First-principles data

harmonic transition-state theory on optB88-vdW//rev-vdW-DF2 gives the reaction MoO2I2* → MoO2I* + I* on Mo(110) precovered with 23.2 B per nm² (1.12 nm² cell) (remark: the same calculation in rev-vdW-DF2 missed its lab check on clean surfaces' barriers; the path may rise further; only an estimate, as no saddle converged; may be too fast, as any rise to the separated fragments isn't counted) a log10 of the forward rate constant in s⁻¹ (200 °C) of 10.5, a log10 of the forward rate constant in s⁻¹ (300 °C) of 10.8, a log10 of the forward rate constant in s⁻¹ (400 °C) of 11.0 and a log10 of the reaction probability per collision from the gas (300 °C) of 0.0.
harmonic transition-state theory on RPBE//rev-vdW-DF2 predicts that the reaction Rh(C2H4)(acac)* → Rh(C2H4)* + acac* on Rh(111) (acac: acetylacetonate) has a log10 of the forward rate constant in s⁻¹ (200 °C) of 11.9, a log10 of the forward rate constant in s⁻¹ (300 °C) of 12.1, a log10 of the forward rate constant in s⁻¹ (400 °C) of 12.2 and a log10 of the backward rate constant in s⁻¹ (300 °C, per site at unit coverages) of 10.1.
harmonic transition-state theory on r2SCAN+rVV10//rev-vdW-DF2 predicts that the dissociation step *Ir(C2H4)2 → *Ir(C2H4) + *C2H4 on the (211) facet of Ir (remark: the same calculation in rev-vdW-DF2 missed its lab check on barriers) has a log10 of the forward rate constant in s⁻¹ (200 °C) of 11.4, a log10 of the forward rate constant in s⁻¹ (300 °C) of 11.7, a log10 of the forward rate constant in s⁻¹ (400 °C) of 11.8 and a log10 of the backward rate constant in s⁻¹ (300 °C, per site at unit coverages) of 4.8.
harmonic transition-state theory on RPBE//rev-vdW-DF2 predicts that the reaction ring-C6* → chain-C6* on Ni-terminated δ-Ni2Si(100) (axes b < a < c) (chain-C6: a chain of bare carbon atoms, ring-C6: a ring of bare carbon atoms) has a log10 of the forward rate constant in s⁻¹ (200 °C) of 10.4, a log10 of the forward rate constant in s⁻¹ (300 °C) of 10.9, a log10 of the forward rate constant in s⁻¹ (400 °C) of 11.3 and a log10 of the backward rate constant in s⁻¹ (300 °C) of -7.1.
harmonic transition-state theory on rev-vdW-DF2 predicts that HCOOH(ads) → COOH(ads) + H(ads) on Ru(0001) at a CO precoverage of 9.8 nm⁻² (slab area 1.02 × 10⁻¹⁴ cm² per cell) (remark: this method missed its lab check on clean surfaces' barriers) has a log10 of the forward rate constant in s⁻¹ (200 °C) of 2.2, a log10 of the forward rate constant in s⁻¹ (300 °C) of 4.0, a log10 of the forward rate constant in s⁻¹ (400 °C) of 5.2 and a log10 of the backward rate constant in s⁻¹ (300 °C, per site at unit coverages) of 3.1.
harmonic transition-state theory on RPBE//rev-vdW-DF2 predicts that WO2Cl2* + H* -> WO2Cl* + HCl* on W (110) (remark: a pose with a barely broken bond is lower; probably too high; no saddle, and the path may rise further) has a log10 of the forward rate constant in s⁻¹ (200 °C, per site at unit coverages) of -5.0, a log10 of the forward rate constant in s⁻¹ (300 °C, per site at unit coverages) of -1.4 and a log10 of the forward rate constant in s⁻¹ (400 °C, per site at unit coverages) of 1.0.
harmonic transition-state theory on r2SCAN+rVV10//rev-vdW-DF2 predicts that AlH(CH3)2F* dissociation to AlH(CH3)F* + CH3* on Al3Ti(110)-Al (remark: the same calculation in rev-vdW-DF2 missed its lab check on barriers) has a log10 of the forward rate constant in s⁻¹ (200 °C) of 9.9, a log10 of the forward rate constant in s⁻¹ (300 °C) of 10.1, a log10 of the forward rate constant in s⁻¹ (400 °C) of 10.2 and a log10 of the backward rate constant in s⁻¹ (300 °C, per site at unit coverages) of 9.3.
harmonic transition-state theory on optB88-vdW//rev-vdW-DF2 predicts that H loss from adsorbed CHNH2 to give CHNH* and H* on β-Mo2N(001) with Mo/N termination (remark: the same calculation in rev-vdW-DF2 missed its lab check on barriers) has a log10 of the forward rate constant in s⁻¹ (200 °C) of 6.4, a log10 of the forward rate constant in s⁻¹ (300 °C) of 7.6, a log10 of the forward rate constant in s⁻¹ (400 °C) of 8.4 and a log10 of the backward rate constant in s⁻¹ (300 °C, per site at unit coverages) of 0.7.
harmonic transition-state theory on r2SCAN+rVV10//rev-vdW-DF2 predicts that the reaction cyclo[C(CH2CH3)CH2CH2CHCH]* → EtCpH* + H* on Ni/Si-terminated NiSi(111) (EtCpH: 1-ethylcyclopentadiene) (remark: the same calculation in rev-vdW-DF2 missed its lab check on barriers) has a log10 of the forward rate constant in s⁻¹ (200 °C) of 0.6, a log10 of the forward rate constant in s⁻¹ (300 °C) of 2.8, a log10 of the forward rate constant in s⁻¹ (400 °C) of 4.3 and a log10 of the backward rate constant in s⁻¹ (300 °C, per site at unit coverages) of 3.5.
harmonic transition-state theory on r2SCAN+rVV10//rev-vdW-DF2 gives the reaction cyclo[CCCHCHCH]* → CHCHCHCC* on Al-terminated θ-CuAl2(001) (remark: the same calculation in rev-vdW-DF2 missed its lab check on barriers; the surface itself rearranges) a log10 of the forward rate constant in s⁻¹ (200 °C) of -4.7, a log10 of the forward rate constant in s⁻¹ (300 °C) of -1.5 and a log10 of the forward rate constant in s⁻¹ (400 °C) of 0.7.
harmonic transition-state theory on r2SCAN+rVV10//rev-vdW-DF2 gives the reaction Al(CH3CH(CH2)CH3)(Me-amd)* → Al(CH3CH(CH2)CH3)* + Me-amd* on Al-terminated RuAl(100) (Me-amd: N,N'-dimethylacetamidinate) (remark: the same calculation in rev-vdW-DF2 missed its lab check on barriers) a log10 of the forward rate constant in s⁻¹ (200 °C) of 6.2, a log10 of the forward rate constant in s⁻¹ (300 °C) of 7.6 and a log10 of the forward rate constant in s⁻¹ (400 °C) of 8.6.
harmonic transition-state theory on rev-vdW-DF2 predicts that CH3CHCHC* → CH2CHCHC* + H* on Al/Sc-terminated Al3Sc(111) (remark: this method missed its lab check on barriers) has a log10 of the forward rate constant in s⁻¹ (200 °C) of 5.1, a log10 of the forward rate constant in s⁻¹ (300 °C) of 6.3, a log10 of the forward rate constant in s⁻¹ (400 °C) of 7.2 and a log10 of the backward rate constant in s⁻¹ (300 °C, per site at unit coverages) of 5.1.